{"formula": "tetragonal lutetium niobate", "sg": "P4̄m2", "xc": "SCAN", "hole mass (harmonic mean over directions) [m_e]": 1.497}
{"formula": "WMo3Se8", "sg": "Pmm2", "case": "+0.75% biaxial strain in the (010) plane", "xc": "GLLB-SC", "hole mass (harmonic mean over directions) [m_e]": 0.919}
{"formula": "ZnO", "sg": "F-43m", "xc": "PBEsol", "hole mass (harmonic mean over directions) [m_e]": 0.329, "experimental value": "ZnO (P63mc): hole mass = 0.59 m_e (overall value)"}
{"formula": "monoclinic TaScCl₈", "sg": "P2", "case": "strained +4.5% in shear between [010] and [100]", "xc": "GLLB-SC", "remark": "doubtful", "hole mass (harmonic mean over directions) [m_e]": 2.289}
{"formula": "tetragonal MgK₂F₂Cl₂", "sg": "I4/mmm", "xc": "PBEsol", "hole mass (harmonic mean over directions) [m_e]": 1.641}
{"formula": "dolomite-type CdMgC₂O₆", "case": "strained +1.8% in shear between [11̄00] and [0001]", "xc": "PBE", "remark": "doubtful", "hole mass (harmonic mean over directions) [m_e]": 2.937}
{"formula": "orthorhombic CdMg₂O₃", "sg": "Immm", "xc": "PBEsol", "hole mass (harmonic mean over directions) [m_e]": 1.181}
{"formula": "baddeleyite-type titania", "sg": "P2₁/c", "case": "at a pressure of 16 GPa", "xc": "PBEsol", "hole mass (harmonic mean over directions) [m_e]": 1.056, "experimental value": "TiO2 (anatase, I41/amd) at ambient pressure: hole mass = 0.8 m_e"}